We ran optB88-vdW//rev-vdW-DF2 on cyclo[CCH(O)CH2CH2CCHCH2CH2]* + O* → cyclo[CCH(O)CH2CH2CCHCH2CH]* + OH* on Rh(211) (remark: the same calculation in rev-vdW-DF2 missed its lab check) and found that its ΔE‡ from the separately adsorbed reactants is 1.58 eV.
We ran rev-vdW-DF2 on O2 on Se's site in free-standing monolayer 1T-ZrSe2 (remark: depends on the cell's size; the same atoms are lower as another defect; one charge is never the lowest in HSE06 (negative U); such values missed their lab check) and found that its acceptor ionization energy (0/1-) is 0.15 eV, its charge-state transition level (0/1-) under the CBM is 0.31 eV and its vacuum-referenced (0/-1) charge transition level is -5.62 eV.